Simulation summary

DFT (r2SCAN) gives TaScCs₂Te₆ (Fm3̄m) a bulk elastic modulus of 40 GPa.